Calculated properties

a free-standing (100) slab of polar orthorhombic (Pca21) Hf0.5Zr0.5O2 with 6 cation layers (polarization along c, Hf and Zr in alternating planes, 1×2 cell, clean surfaces, 2 Sc substituting for Hf and 1 O vacancy per 51 Å² cell, dopants in the central layers) was studied in LDA on r2SCAN+rVV10 geometries (remark: not checked against measurements; the doped film is only metastable; includes a rearrangement of a face), where its energy of solution of Sc from cubic bixbyite Sc2O3, releasing monoclinic HfO2 equals 0.505 eV per Sc.
Within r2SCAN+rVV10, the band of the bend of OH bonded to Si (mixed with the Si-O stretch of OH bonded to Si; motion of the slab's own bonds; 2 modes per cell) at the reacting site before the step O-H* + HfCl4 → O-HfCl3* + HCl on α-cristobalite SiO2(101) with 4.9 single silanols per nm² (1.6 nm² cell) (remark: such values missed their lab check in r2SCAN+rVV10) is found to have an intensity-weighted centroid of the harmonic frequencies of 983 cm^-1.
A manganese-on-aluminum substitution in wurtzite aluminum nitride (P63mc, hexagonal) (charge -1, spin 5/2, about C3v symmetry, nucleus: N with 3 Al at 1.84 to 1.85 Å and 1 Mn at 2.08 Å, 2.08 Å from the atom with the most spin) was studied in DFT-HSE06, where its isotropic hyperfine parameter A_iso of ¹⁴N equals 1.08 MHz, its ¹⁴N dipolar HFCC A_dip (A∥ = A_iso + 2A_dip) equals 0.23 MHz, its e²Qq/h (¹⁴N) equals -0.08 MHz, its N↑ − N↓ in the atom's Voronoi cell equals 0.069 electrons, its site-projected net spin of s character (PAW sphere) equals 0.002 electrons and its p contribution to the site's PAW-sphere spin magnetisation equals 0.020 electrons.
a single Nb adatom on Au(111) was studied in r2SCAN+rVV10 (remark: this method missed its lab check on metal adatoms; one such structure, met by chance), where its E_ads relative to the isolated atom, incorporated or surface-restructured configuration equals -5.104 eV.
Within HSE06 ΔSCF on r2SCAN+rVV10 geometries, a Ga atom (in C2H5Ga; bonded to C, and to 3 N of the surface) of reacted GaEt3 (split into C2H5Ga (on N) and 2 × C2H5 (on Si)) on beta-Si3N4 (0001) (clean surface) (adsorbed at an areal density of 0.67/nm²) (remark: its lab check passed, but had no case like this; the surface is metastable, as it has a lower form; its calibration, in a metal, may not carry over; other products may be lower) is found to have a Ga 2p3/2 binding energy (referenced to the vacuum level of the adsorbate-free surface, calibrated to one measured line) of 1122.98 eV.
Within HSE06 ΔSCF on r2SCAN geometries, a vacancy–boron defect pair (Vac_Be–B_Be) in alpha-beryllium oxide (charge -1, atom: O with 3 Be at 1.53 to 1.55 Å, 1.8 Å from the defect) (remark: such values missed their lab check) is found to have an O 1s binding energy shift with respect to the pristine bulk of -2.22 eV.
The reaction SiH3CH3(g) → SiH3* + CH3* (dissociative adsorption; the two halves go to neighbouring atoms of two dimers in one row) at whichever two nearby dimer atoms give the lowest path (bare Ge and bare Ge) on 2×1 reconstruction of the clean Ge(001) surface (2.56 nm² supercell) was studied in transition-state theory on RPBE//r2SCAN+rVV10 (remark: r2SCAN+rVV10 missed its lab check on barriers; a lower path may exist), where its log10 of the reaction rate per free site in s⁻¹ from the gas at 1 Torr and 300 °C equals -14.5, its log10 of the reaction rate per free site in s⁻¹ from the gas at 1 Torr and 400 °C equals -12.2 and its log10 of the reaction rate per free site in s⁻¹ from the gas at 1 Torr and 500 °C equals -10.5.
an O vacancy with added H near the interface of amorphous HfO2 on amorphous InGaZnO4 (0.8 Å into the amorphous InGaZnO4 from interface 1) was studied in DFT-r2SCAN (remark: one site in one model; a nearby site is lower; a lower state of another sort isn't counted; includes a wider rearrangement of the stack; a lower structure may be missing; the passivant doesn't stay bonded at the defect; not checked against measurements), where its reaction energy for defect passivation using H2 molecules as source or sink of atoms, Fermi level at the middle of the amorphous InGaZnO4 band gap (exothermic negative) equals -2.00 eV.
A Cl atom (in Cl3Mo; bonded to Mo) of the adsorbed product of the step MoCl4* → MoCl3* + Cl* (earlier: MoCl5 dissociates at its bond to Cl) on clean Ir(111) surface (adsorbed at an areal density of 0.98/nm²) was studied in RPBE ΔSCF on r2SCAN+rVV10 geometries (remark: not checked against measurements; the product may have lower forms; a charge-transfer final state, so the main line may lie higher), where its ΔBE(Cl 2p3/2) vs. Cl bonded to H in HCl(g) (adsorbate-free surface work function Φ added) equals -4.56 eV.
an oxygen vacancy with F added, close to the interface between SiO2 and Si(001) (model 2) (at a depth of 0.8 Å in the Si from interface 1) was studied in HISS (remark: one site in one model; not checked against measurements), where its passivation energy relative to F2 molecules (negative if exothermic) with the Fermi level at Si midgap equals -3.51 eV and its energy of passivation by HF with elimination of 1/2 H2 (EF midway between the Si VBM and CBM, negative if exothermic) equals -0.47 eV.
the gas-phase dissociative ionization e⁻ + IrCp(CO)(thf) → Ir(CO)(thf)⁺ + Cp + 2 e⁻ (thf: tetrahydrofuran) was studied in B2GP-PLYP-D3(BJ)//ωB97X-D3(BJ) (remark: not checked against measurements), where its 0 K thermochemical limit for the reaction equals 10.46 eV.
An In atom (with a share of the trapped electrons; neighbours O at 2.18, 2.23, 2.25, 2.26 and 2.34 Å; nearest metal In at 2.78 Å; 1.97 Å from the defect) at an O vacancy with one H 2.3 Å away (charge -1; as H on metal; the missing O was bonded to 3 In; the metals nearest to the vacant site are In at 1.3 Å, In at 2.0 Å, In at 2.5 Å, In at 3.7 Å and In at 3.8 Å) in amorphous In-Ga oxide (In:Ga = 3:1) was studied in LAK ΔSCF on r2SCAN geometries (remark: not checked against measurements; a learned potential made the glass; the structure isn't a minimum in HSE06; it may ionize in a larger cell; metals trap two of the electrons, and in HSE06 such forms are almost never as stable as charge +1; without the cell's charged background, about 0.2 eV higher per unit of positive charge), where its ΔBE(In 3d) relative to the In mean in the defect-free film equals -0.34 eV.
an MFM capacitor at V = 0 (film: Pca21 Hf0.5Zr0.5O2 (001), both electrodes: W (110)) (8 cation planes thick, ordered alloy, bcc W strained to fit the film, abrupt single-domain model, polarization counted from cubic fluorite, with 1/6 O removed for each outermost cation at its top interface, polarized toward the top interface) was studied in RPBE on r2SCAN+rVV10 geometries (remark: not checked against measurements), where its out-of-plane electric field in the film (negative when opposite to the polarization) equals 1.8 MV/cm.
Within r2SCAN+rVV10, the etch step SF4(g) → F (on 3 Mo) + SF3 (near the surface, with no covalent bond to it) (SF4 breaking its S-F bond) on monolayer MoS2 with a top-layer S vacancy fraction of 1/16 (cell area 1.40 nm²) (remark: charges from the smooth valence density) is found to have a total Bader charge of the gas-derived atoms at the transition state of -0.14 e.
Within r2SCAN on HSE06 geometries, an iron–arsenic defect pair (Fe_Ga–As_N) in α-gallium nitride (charge +1, spin 2, about C3v symmetry, nucleus: N with 1 Fe at 1.91 Å and 3 Ga at 1.95 to 1.98 Å, 1.91 Å from the atom with the most spin, mean of 3 alike) (remark: may be spin-contaminated) is found to have a N↑ − N↓ in the atom's Voronoi cell of 0.152 electrons.
an O vacancy with added 2 H near the interface of HfO2/SiO2 on Si(001) (model 2) (in the silicon, 0.0 Å away from interface 1 with SiO2, top (001) face) was studied in HISS (remark: one site in one model; one charge is only metastable; the same calculation in HSE06 missed its lab check), where its Et − Ev (+2/0), Si equals -0.28 eV and its Et − Ev (+1/0), Si equals -1.19 eV.